Relaxed structures from a DFT study of these cases:
- the reaction Ga* + F* + NH3(g) → Ga(NH2)* + HF(g) at a top Ga atom (originally bonded to 5 F) on GaF3(01-12) at its fivefold site
- the reaction Ga(NH2)* + 2 F* → Ga vacancy + GaF2(NH2)(g) at a top Ga atom (originally bonded to 5 F) on GaF3(01-12) at its fivefold site
- the reaction Ga* + 3 F* → Ga vacancy + GaF3(g) at a top Ga atom (originally bonded to 5 F) on GaF3(01-12) at its fivefold site
- the reaction Ga* + 3 F* + NH3(g) → Ga vacancy + GaF2(NH2)(g) + HF(g) at a top Ga atom (originally bonded to 5 F) on GaF3(01-12) at its fivefold site
- the vacancy left by removing a top Ga atom (originally bonded to 5 F) and 3 F on GaF3(01-12) at its fivefold site
- the etch reaction GaF3(s) + NH3(g) → GaF2(NH2)(g) + HF(g) of bulk GaF3 (R-3c)
- a top Ga atom (originally bonded to 5 F) carrying 1 NH2 (the surface has 1 F fewer) on GaF3(01-12) at its fivefold site

They can include metastable forms and reference structures, such as a clean host or a free molecule. Learned potentials proposed many of the starting structures, and made any amorphous part.

A slab (F143Ga48H2N), relaxed in r2SCAN+rVV10 with the first 56 atoms held:
194
Lattice="14.2072 0 0 0.9766 14.1736 0 0 0 30" pbc="T T F"
F 6.819 0.623 6
F 13.922 0.623 6
F 3.511 4.167 6.001
F 10.614 4.166 6
F 7.306 7.71 6
F 14.411 7.71 6
F 3.999 11.253 6
F 11.103 11.253 6
F 2.131 0.551 7.268
F 9.235 0.551 7.268
F 4.355 1.89 7.332
F 11.459 1.89 7.331
F 5.927 4.095 7.269
F 13.031 4.095 7.268
F 1.047 5.433 7.332
F 8.151 5.433 7.331
F 2.62 7.638 7.269
F 9.723 7.638 7.268
F 4.843 8.977 7.332
F 11.947 8.977 7.331
F 6.415 11.182 7.269
F 13.519 11.181 7.269
F 1.536 12.52 7.332
F 8.639 12.52 7.331
Ga 0.254 0.226 7.605
Ga 7.357 0.226 7.605
Ga 4.05 3.77 7.606
Ga 11.153 3.77 7.605
Ga 0.742 7.313 7.606
Ga 7.846 7.313 7.605
Ga 4.538 10.857 7.606
Ga 11.642 10.857 7.605
Ga 3.792 0.278 8.02
Ga 10.896 0.278 8.02
Ga 0.484 3.821 8.02
Ga 7.588 3.821 8.02
Ga 4.28 7.365 8.02
Ga 11.384 7.365 8.02
Ga 0.973 10.908 8.02
Ga 8.076 10.908 8.02
F 7.137 2.047 8.249
F 14.241 2.047 8.249
F 2.252 3.317 8.225
F 9.355 3.317 8.225
F 3.829 5.591 8.25
F 10.933 5.591 8.249
F 6.048 6.86 8.226
F 13.151 6.86 8.225
F 7.626 9.134 8.249
F 14.729 9.134 8.25
F 2.74 10.403 8.226
F 9.844 10.403 8.225
F 4.318 12.678 8.249
F 11.421 12.678 8.249
F 6.536 13.947 8.225
F 13.639 13.947 8.225
F 4.571 3.448 9.466
F 11.675 3.445 9.463
F 1.258 7.001 9.477
F 8.367 6.992 9.468
F 5.061 10.535 9.466
F 12.162 10.532 9.466
F 1.753 14.074 9.461
F 8.854 14.076 9.465
F 3.419 0.879 9.71
F 10.52 0.877 9.71
F 7.214 4.421 9.71
F 14.31 4.429 9.703
F 3.917 7.963 9.714
F 11.033 7.952 9.722
F 7.706 11.506 9.712
F 14.805 11.508 9.709
F 1.011 2.241 10.848
F 2.954 11.522 10.849
F 5.769 0.886 10.861
F 12.869 0.887 10.855
F 8.116 2.239 10.871
F 2.462 4.429 10.852
F 9.565 4.425 10.853
F 4.814 5.785 10.884
F 11.923 5.781 10.886
F 6.263 7.969 10.879
F 13.37 7.974 10.886
F 1.504 9.329 10.89
F 8.611 9.325 10.876
F 10.055 11.51 10.862
F 5.3 12.875 10.875
F 12.399 12.87 10.875
Ga 0.467 0.469 11.21
Ga 7.572 0.464 11.218
Ga 4.265 4.011 11.218
Ga 11.368 4.008 11.213
Ga 8.073 7.55 11.225
Ga 0.964 7.553 11.245
Ga 4.754 11.099 11.218
Ga 11.859 11.09 11.22
Ga 4.025 0.474 11.48
Ga 11.129 0.469 11.478
Ga 0.715 4.012 11.458
Ga 7.822 4.012 11.477
Ga 4.518 7.561 11.488
Ga 11.634 7.551 11.511
Ga 1.21 11.108 11.475
Ga 8.312 11.098 11.481
F 2.215 0.059 11.826
F 9.32 0.051 11.828
F 3.731 2.302 11.837
F 10.835 2.298 11.838
F 6.012 3.593 11.825
F 13.116 3.587 11.819
F 0.424 5.832 11.834
F 7.536 5.839 11.841
F 2.713 7.135 11.833
F 9.822 7.129 11.83
F 4.221 9.39 11.84
F 6.503 10.68 11.825
F 13.608 10.683 11.826
F 0.908 12.939 11.827
F 8.017 12.928 11.838
F 11.333 9.382 11.855
F 0.098 1.116 12.977
F 7.207 1.098 12.988
F 3.891 4.64 12.993
F 10.99 4.645 12.981
F 0.61 8.17 13.026
F 7.718 8.179 12.996
F 4.396 11.737 12.987
F 11.486 11.73 12.987
F 4.561 0.14 13.237
F 11.666 0.126 13.235
F 1.261 3.617 13.2
F 8.359 3.663 13.229
F 1.77 10.797 13.216
F 8.849 10.759 13.236
F 5.029 7.219 13.253
F 12.201 7.212 13.265
F 6.275 4.565 14.434
F 13.365 4.569 14.421
F 1.518 5.931 14.377
F 10.113 8.064 14.435
F 13.865 11.7 14.41
F 2.06 13.098 14.434
F 9.582 1.012 14.464
F 2.48 1.053 14.453
F 4.855 2.443 14.484
F 11.968 2.429 14.456
F 8.665 5.961 14.482
F 5.317 9.52 14.48
F 6.762 11.632 14.464
F 9.135 13.063 14.472
F 2.931 8.051 14.554
F 12.472 9.54 14.553
Ga 0.681 0.711 14.664
Ga 7.777 0.685 14.677
Ga 4.476 4.239 14.68
Ga 11.557 4.214 14.663
Ga 8.311 7.768 14.683
Ga 4.958 11.324 14.681
Ga 12.075 11.335 14.673
Ga 1.116 7.763 14.75
Ga 0.984 4.208 15.025
Ga 4.28 0.678 15.099
Ga 11.388 0.671 15.094
Ga 8.069 4.208 15.091
Ga 4.773 7.755 15.116
Ga 8.571 11.296 15.099
Ga 1.463 11.358 15.073
Ga 11.923 7.735 15.168
F 6.131 0.237 15.372
F 13.251 0.254 15.362
F 0.515 2.388 15.431
F 7.61 2.358 15.43
F 9.917 3.744 15.357
F 2.82 3.795 15.377
F 6.644 7.332 15.35
F 8.146 9.442 15.437
F 1.019 9.553 15.388
F 3.316 10.904 15.384
F 10.426 10.888 15.367
F 4.806 13.007 15.43
F 11.912 13.003 15.448
F 4.331 5.897 15.464
F 11.408 5.855 15.474
N 13.784 7.371 15.801
H 13.856 6.416 16.17
F 0.547 4.835 16.617
H 13.806 7.976 16.623
F 3.917 1.246 16.703
F 11.057 1.258 16.698
F 7.701 4.761 16.699
F 4.469 8.312 16.735
F 11.331 8.318 16.721
F 8.209 11.869 16.702
F 1.096 11.969 16.665

A slab (F143Ga48H2N), relaxed in r2SCAN+rVV10 with the first 56 atoms held:
194
Lattice="14.2072 0 0 0.9766 14.1736 0 0 0 30" pbc="T T F"
F 6.819 0.623 6
F 13.922 0.623 6
F 3.511 4.167 6.001
F 10.614 4.166 6
F 7.306 7.71 6
F 14.411 7.71 6
F 3.999 11.253 6
F 11.103 11.253 6
F 2.131 0.551 7.268
F 9.235 0.551 7.268
F 4.355 1.89 7.332
F 11.459 1.89 7.331
F 5.927 4.095 7.269
F 13.031 4.095 7.268
F 1.047 5.433 7.332
F 8.151 5.433 7.331
F 2.62 7.638 7.269
F 9.723 7.638 7.268
F 4.843 8.977 7.332
F 11.947 8.977 7.331
F 6.415 11.182 7.269
F 13.519 11.181 7.269
F 1.536 12.52 7.332
F 8.639 12.52 7.331
Ga 0.254 0.226 7.605
Ga 7.357 0.226 7.605
Ga 4.05 3.77 7.606
Ga 11.153 3.77 7.605
Ga 0.742 7.313 7.606
Ga 7.846 7.313 7.605
Ga 4.538 10.857 7.606
Ga 11.642 10.857 7.605
Ga 3.792 0.278 8.02
Ga 10.896 0.278 8.02
Ga 0.484 3.821 8.02
Ga 7.588 3.821 8.02
Ga 4.28 7.365 8.02
Ga 11.384 7.365 8.02
Ga 0.973 10.908 8.02
Ga 8.076 10.908 8.02
F 7.137 2.047 8.249
F 14.241 2.047 8.249
F 2.252 3.317 8.225
F 9.355 3.317 8.225
F 3.829 5.591 8.25
F 10.933 5.591 8.249
F 6.048 6.86 8.226
F 13.151 6.86 8.225
F 7.626 9.134 8.249
F 14.729 9.134 8.25
F 2.74 10.403 8.226
F 9.844 10.403 8.225
F 4.318 12.678 8.249
F 11.421 12.678 8.249
F 6.536 13.947 8.225
F 13.639 13.947 8.225
F 4.572 3.442 9.463
F 11.673 3.446 9.466
F 1.251 6.996 9.471
F 8.37 6.991 9.464
F 5.063 10.535 9.465
F 12.168 10.533 9.465
F 1.749 14.078 9.469
F 8.858 14.078 9.465
F 3.421 0.877 9.711
F 10.527 0.877 9.711
F 7.216 4.421 9.711
F 14.319 4.415 9.713
F 3.911 7.977 9.704
F 11.009 7.97 9.707
F 7.709 11.51 9.711
F 14.821 11.487 9.724
F 6.263 7.978 10.84
F 5.773 0.886 10.858
F 12.877 0.883 10.868
F 1.013 2.237 10.889
F 8.119 2.245 10.878
F 2.46 4.421 10.858
F 9.563 4.428 10.864
F 4.819 5.779 10.853
F 11.907 5.784 10.868
F 13.36 7.972 10.875
F 1.508 9.32 10.897
F 8.61 9.332 10.875
F 2.953 11.505 10.879
F 10.061 11.52 10.861
F 5.304 12.87 10.873
F 12.407 12.872 10.874
Ga 0.473 0.457 11.228
Ga 7.576 0.468 11.217
Ga 4.265 4.01 11.214
Ga 11.369 4.009 11.219
Ga 0.958 7.547 11.237
Ga 8.057 7.557 11.216
Ga 4.76 11.093 11.218
Ga 11.865 11.096 11.217
Ga 4.031 0.471 11.479
Ga 11.134 0.471 11.481
Ga 0.718 4.012 11.484
Ga 7.82 4.019 11.482
Ga 4.519 7.552 11.464
Ga 11.611 7.559 11.472
Ga 1.216 11.088 11.513
Ga 8.319 11.104 11.48
F 2.224 0.044 11.827
F 9.324 0.05 11.825
F 3.735 2.3 11.837
F 10.837 2.299 11.84
F 6.012 3.597 11.83
F 13.116 3.593 11.829
F 0.42 5.837 11.846
F 7.525 5.848 11.838
F 2.716 7.101 11.783
F 9.801 7.142 11.824
F 4.236 9.38 11.839
F 11.321 9.39 11.835
F 6.51 10.683 11.827
F 13.605 10.684 11.847
F 0.918 12.92 11.847
F 8.023 12.931 11.842
F 0.114 1.081 13.001
F 7.21 1.103 12.987
F 10.998 4.64 12.989
F 3.899 4.655 12.981
F 0.598 8.172 13.011
F 7.694 8.199 12.991
F 4.392 11.737 12.984
F 11.5 11.736 12.99
F 4.574 0.135 13.232
F 11.674 0.127 13.235
F 1.261 3.692 13.243
F 8.348 3.686 13.242
F 5.131 7.197 13.191
F 12.105 7.202 13.226
F 8.872 10.762 13.234
F 1.723 10.733 13.277
F 3.017 8.103 14.207
F 9.586 1.035 14.432
F 6.794 11.679 14.405
F 2.48 0.983 14.467
F 4.844 2.448 14.453
F 11.959 2.434 14.485
F 6.263 4.566 14.483
F 13.37 4.561 14.452
F 1.568 5.996 14.534
F 8.599 5.995 14.489
F 10.041 8.098 14.511
F 5.377 9.544 14.473
F 12.43 9.512 14.46
F 2.01 13.024 14.49
F 9.162 13.074 14.485
F 13.864 11.579 14.584
Ga 0.676 0.648 14.694
Ga 7.791 0.699 14.675
Ga 4.457 4.245 14.675
Ga 11.571 4.23 14.679
Ga 1.203 7.805 14.713
Ga 8.225 7.79 14.692
Ga 12.048 11.311 14.679
Ga 5.004 11.354 14.662
Ga 4.723 7.783 15.01
Ga 4.291 0.691 15.095
Ga 11.379 0.671 15.094
Ga 0.962 4.216 15.103
Ga 8.068 4.218 15.107
Ga 11.855 7.738 15.087
Ga 8.571 11.314 15.09
Ga 1.48 11.229 15.195
F 13.681 7.29 15.287
F 13.225 0.236 15.384
F 6.148 0.253 15.366
F 0.531 2.347 15.418
F 7.623 2.37 15.439
F 2.824 3.792 15.385
F 9.922 3.779 15.364
F 4.302 5.935 15.404
F 11.384 5.898 15.445
F 6.566 7.381 15.407
F 8.091 9.469 15.438
F 3.396 10.921 15.411
F 10.414 10.859 15.392
F 4.855 13.018 15.443
F 11.888 12.994 15.418
N 1.272 9.333 15.85
H 2.122 9.231 16.417
H 14.702 9.326 16.509
F 4.135 8.358 16.566
F 10.992 1.223 16.698
F 3.954 1.272 16.7
F 0.576 4.754 16.713
F 7.738 4.782 16.72
F 11.604 8.349 16.704
F 8.182 11.866 16.693
F 1.189 11.98 16.76

A slab (F143Ga48H2N), relaxed in r2SCAN+rVV10 with the first 56 atoms held:
194
Lattice="14.2072 0 0 0.9766 14.1736 0 0 0 30" pbc="T T F"
F 6.819 0.623 6
F 13.922 0.623 6
F 3.511 4.167 6.001
F 10.614 4.166 6
F 7.306 7.71 6
F 14.411 7.71 6
F 3.999 11.253 6
F 11.103 11.253 6
F 2.131 0.551 7.268
F 9.235 0.551 7.268
F 4.355 1.89 7.332
F 11.459 1.89 7.331
F 5.927 4.095 7.269
F 13.031 4.095 7.268
F 1.047 5.433 7.332
F 8.151 5.433 7.331
F 2.62 7.638 7.269
F 9.723 7.638 7.268
F 4.843 8.977 7.332
F 11.947 8.977 7.331
F 6.415 11.182 7.269
F 13.519 11.181 7.269
F 1.536 12.52 7.332
F 8.639 12.52 7.331
Ga 0.254 0.226 7.605
Ga 7.357 0.226 7.605
Ga 4.05 3.77 7.606
Ga 11.153 3.77 7.605
Ga 0.742 7.313 7.606
Ga 7.846 7.313 7.605
Ga 4.538 10.857 7.606
Ga 11.642 10.857 7.605
Ga 3.792 0.278 8.02
Ga 10.896 0.278 8.02
Ga 0.484 3.821 8.02
Ga 7.588 3.821 8.02
Ga 4.28 7.365 8.02
Ga 11.384 7.365 8.02
Ga 0.973 10.908 8.02
Ga 8.076 10.908 8.02
F 7.137 2.047 8.249
F 14.241 2.047 8.249
F 2.252 3.317 8.225
F 9.355 3.317 8.225
F 3.829 5.591 8.25
F 10.933 5.591 8.249
F 6.048 6.86 8.226
F 13.151 6.86 8.225
F 7.626 9.134 8.249
F 14.729 9.134 8.25
F 2.74 10.403 8.226
F 9.844 10.403 8.225
F 4.318 12.678 8.249
F 11.421 12.678 8.249
F 6.536 13.947 8.225
F 13.639 13.947 8.225
F 4.587 3.423 9.45
F 11.673 3.451 9.47
F 1.221 7.023 9.495
F 8.37 6.995 9.474
F 5.068 10.539 9.458
F 12.157 10.539 9.469
F 1.75 14.076 9.463
F 8.854 14.074 9.466
F 3.419 0.868 9.714
F 10.519 0.879 9.711
F 7.231 4.416 9.716
F 14.31 4.418 9.705
F 3.923 7.985 9.697
F 11.025 7.958 9.719
F 7.702 11.505 9.712
F 14.806 11.501 9.712
F 2.472 4.401 10.831
F 4.849 5.763 10.834
F 5.765 0.87 10.867
F 12.866 0.895 10.857
F 1.017 2.236 10.857
F 8.123 2.234 10.877
F 9.576 4.43 10.875
F 11.917 5.792 10.894
F 6.272 7.956 10.861
F 13.363 7.988 10.93
F 1.511 9.326 10.934
F 8.603 9.323 10.894
F 2.952 11.514 10.863
F 10.044 11.516 10.858
F 5.289 12.86 10.895
F 12.394 12.878 10.882
Ga 0.463 0.471 11.214
Ga 7.573 0.461 11.218
Ga 4.277 4 11.188
Ga 11.381 4.014 11.226
Ga 8.067 7.544 11.238
Ga 4.751 11.083 11.212
Ga 11.849 11.099 11.223
Ga 0.96 7.548 11.302
Ga 4.019 0.463 11.484
Ga 11.128 0.478 11.482
Ga 0.726 4.01 11.463
Ga 7.835 4.007 11.488
Ga 4.516 7.532 11.451
Ga 11.62 7.567 11.502
Ga 1.199 11.106 11.48
Ga 8.307 11.098 11.482
F 2.732 7.025 11.717
F 2.209 0.054 11.834
F 9.319 0.052 11.832
F 3.745 2.292 11.837
F 10.835 2.305 11.846
F 6.024 3.578 11.817
F 13.123 3.581 11.828
F 0.407 5.813 11.838
F 4.269 9.368 11.809
F 11.306 9.397 11.846
F 6.501 10.683 11.831
F 13.593 10.693 11.833
F 0.898 12.945 11.822
F 8.019 12.926 11.846
F 7.539 5.832 11.853
F 9.812 7.144 11.851
F 0.095 1.129 12.983
F 7.197 1.096 12.989
F 3.918 4.638 12.953
F 11.027 4.656 13.004
F 7.693 8.182 13.021
F 4.366 11.663 13.015
F 11.447 11.747 12.986
F 0.661 8.097 13.08
F 4.54 0.079 13.239
F 11.67 0.146 13.242
F 1.284 3.646 13.207
F 8.393 3.654 13.24
F 5.099 7.176 13.197
F 8.823 10.754 13.25
F 1.738 10.862 13.236
F 12.118 7.232 13.276
F 3.043 8.375 13.852
F 9.574 1.014 14.435
F 4.905 2.37 14.397
F 6.305 4.49 14.412
F 1.697 5.972 14.355
F 6.697 11.586 14.441
F 13.802 11.73 14.411
F 2.482 1.043 14.459
F 11.96 2.461 14.49
F 13.427 4.576 14.472
F 8.522 5.98 14.508
F 12.408 9.556 14.474
F 2.014 13.137 14.487
F 9.118 13.051 14.48
Ga 4.512 4.153 14.609
Ga 7.775 0.677 14.673
Ga 0.667 0.768 14.681
Ga 11.613 4.262 14.69
Ga 8.17 7.77 14.743
F 10.016 8.021 14.661
Ga 4.894 11.341 14.724
Ga 12.013 11.342 14.678
Ga 1.441 7.809 14.828
F 5.206 9.516 14.914
Ga 1.049 4.287 15.034
Ga 4.481 7.717 14.959
Ga 4.28 0.668 15.086
Ga 11.372 0.689 15.095
Ga 8.085 4.187 15.106
Ga 11.977 7.764 15.132
Ga 8.519 11.293 15.095
Ga 1.373 11.395 15.073
F 2.882 3.721 15.323
F 13.859 7.366 15.346
F 6.132 0.216 15.368
F 13.233 0.305 15.388
F 0.542 2.439 15.443
F 9.947 3.833 15.379
F 4.387 5.816 15.389
F 6.426 7.418 15.401
F 0.983 9.572 15.355
F 10.374 10.884 15.392
F 3.238 10.961 15.446
F 11.87 13.016 15.447
F 7.638 2.338 15.458
F 11.506 5.909 15.495
F 8.042 9.457 15.47
F 4.794 13.013 15.482
N 2.936 7.768 16.218
F 3.971 1.291 16.683
F 10.992 1.258 16.695
F 7.673 4.731 16.711
F 0.84 4.915 16.653
F 11.698 8.345 16.748
F 1.014 11.943 16.692
F 8.118 11.873 16.687
H 2.868 8.619 16.771
H 2.91 6.982 16.862

A slab (F143Ga48H2N), relaxed in r2SCAN+rVV10 with the first 56 atoms held:
194
Lattice="14.2072 0 0 0.9766 14.1736 0 0 0 30" pbc="T T F"
F 6.819 0.623 6
F 13.922 0.623 6
F 3.511 4.167 6.001
F 10.614 4.166 6
F 7.306 7.71 6
F 14.411 7.71 6
F 3.999 11.253 6
F 11.103 11.253 6
F 2.131 0.551 7.268
F 9.235 0.551 7.268
F 4.355 1.89 7.332
F 11.459 1.89 7.331
F 5.927 4.095 7.269
F 13.031 4.095 7.268
F 1.047 5.433 7.332
F 8.151 5.433 7.331
F 2.62 7.638 7.269
F 9.723 7.638 7.268
F 4.843 8.977 7.332
F 11.947 8.977 7.331
F 6.415 11.182 7.269
F 13.519 11.181 7.269
F 1.536 12.52 7.332
F 8.639 12.52 7.331
Ga 0.254 0.226 7.605
Ga 7.357 0.226 7.605
Ga 4.05 3.77 7.606
Ga 11.153 3.77 7.605
Ga 0.742 7.313 7.606
Ga 7.846 7.313 7.605
Ga 4.538 10.857 7.606
Ga 11.642 10.857 7.605
Ga 3.792 0.278 8.02
Ga 10.896 0.278 8.02
Ga 0.484 3.821 8.02
Ga 7.588 3.821 8.02
Ga 4.28 7.365 8.02
Ga 11.384 7.365 8.02
Ga 0.973 10.908 8.02
Ga 8.076 10.908 8.02
F 7.137 2.047 8.249
F 14.241 2.047 8.249
F 2.252 3.317 8.225
F 9.355 3.317 8.225
F 3.829 5.591 8.25
F 10.933 5.591 8.249
F 6.048 6.86 8.226
F 13.151 6.86 8.225
F 7.626 9.134 8.249
F 14.729 9.134 8.25
F 2.74 10.403 8.226
F 9.844 10.403 8.225
F 4.318 12.678 8.249
F 11.421 12.678 8.249
F 6.536 13.947 8.225
F 13.639 13.947 8.225
F 4.578 3.44 9.466
F 11.648 3.475 9.487
F 1.253 7.009 9.474
F 8.363 6.994 9.464
F 5.053 10.528 9.466
F 12.163 10.54 9.466
F 1.759 14.063 9.461
F 8.856 14.079 9.467
F 3.425 0.87 9.715
F 10.525 0.879 9.707
F 7.227 4.414 9.717
F 14.33 4.432 9.698
F 3.899 7.968 9.706
F 11.019 7.967 9.71
F 7.697 11.508 9.71
F 14.811 11.487 9.722
F 6.246 7.972 10.833
F 5.776 0.878 10.866
F 12.89 0.874 10.852
F 1.055 2.224 10.86
F 8.126 2.244 10.886
F 2.479 4.406 10.862
F 9.568 4.443 10.899
F 4.818 5.773 10.866
F 11.922 5.789 10.918
F 13.367 7.983 10.904
F 8.595 9.334 10.882
F 2.938 11.495 10.872
F 10.043 11.53 10.853
F 5.292 12.857 10.872
F 12.411 12.875 10.862
F 1.487 9.31 10.959
Ga 0.481 0.458 11.21
Ga 7.584 0.468 11.222
Ga 4.282 3.996 11.224
Ga 0.953 7.534 11.248
Ga 8.045 7.555 11.217
Ga 4.746 11.083 11.219
Ga 11.846 11.11 11.217
Ga 11.372 4.013 11.279
Ga 0.724 3.99 11.449
Ga 4.037 0.457 11.483
Ga 11.139 0.474 11.47
Ga 7.834 4.02 11.496
Ga 4.514 7.545 11.465
Ga 11.601 7.57 11.481
Ga 1.193 11.1 11.501
Ga 8.305 11.107 11.481
F 13.142 3.508 11.749
F 2.224 0.036 11.829
F 9.33 0.038 11.821
F 3.745 2.284 11.846
F 10.823 2.283 11.833
F 6.026 3.587 11.839
F 0.452 5.812 11.807
F 7.509 5.847 11.841
F 2.714 7.102 11.803
F 9.788 7.141 11.811
F 4.221 9.372 11.845
F 11.299 9.411 11.818
F 6.495 10.68 11.828
F 13.59 10.694 11.846
F 8.014 12.934 11.842
F 0.92 12.931 11.854
F 0.142 1.123 12.984
F 7.217 1.107 12.992
F 3.937 4.63 12.999
F 11.036 4.583 13.05
F 7.623 8.197 12.977
F 4.363 11.717 12.99
F 11.475 11.78 12.98
F 0.598 7.991 13.097
F 4.571 0.075 13.233
F 11.719 0.136 13.217
F 1.293 3.735 13.23
F 5.061 7.204 13.22
F 12.11 7.308 13.233
F 8.845 10.774 13.241
F 8.349 3.688 13.264
F 1.719 10.74 13.259
F 13.407 4.891 13.904
F 9.966 8.196 14.324
F 9.619 1.047 14.393
F 4.875 2.367 14.413
F 12.077 2.479 14.365
F 2.896 7.901 14.37
F 6.74 11.634 14.415
F 2.504 0.983 14.462
F 8.602 6.018 14.491
F 5.29 9.504 14.5
F 12.364 9.61 14.481
F 13.858 11.661 14.48
F 2.033 13.047 14.486
F 9.154 13.085 14.476
F 6.278 4.493 14.596
Ga 0.713 0.679 14.661
Ga 7.821 0.712 14.674
Ga 4.471 4.148 14.693
Ga 8.194 7.805 14.672
Ga 4.944 11.316 14.676
Ga 12.034 11.412 14.682
Ga 11.762 4.298 14.792
Ga 1.092 7.683 14.84
Ga 11.431 0.777 15.037
Ga 0.609 4.237 14.972
Ga 4.319 0.642 15.093
Ga 8.173 4.215 15.131
Ga 4.704 7.732 15.058
Ga 11.708 7.867 15.067
Ga 1.444 11.28 15.11
Ga 8.54 11.325 15.092
F 6.172 0.241 15.368
F 13.287 0.302 15.386
F 0.606 2.412 15.401
F 2.829 3.77 15.377
F 10.034 3.806 15.352
F 4.284 5.868 15.418
F 11.34 6.019 15.358
F 6.557 7.355 15.4
F 13.526 7.499 15.444
F 8.066 9.476 15.445
F 3.306 10.868 15.384
F 10.395 10.963 15.404
F 11.934 13.089 15.425
F 7.7 2.357 15.481
F 1.056 9.413 15.474
F 4.819 12.98 15.46
N 1.311 5.921 15.69
H 2.29 5.768 15.934
F 13.176 4.169 16.109
F 11.077 1.352 16.639
H 0.8 6.03 16.569
F 3.962 1.242 16.69
F 7.853 4.782 16.744
F 4.202 8.235 16.653
F 11.223 8.411 16.655
F 1.1 11.837 16.721
F 8.125 11.896 16.683
